DFT-r2SCAN run on Ni₄AlGaSi₂Ge₄ [#1], periodic 2/2 multilayer finished: mean separation ⟨d⟩ between gallium and its 10 closest neighbors = 2.647 angstrom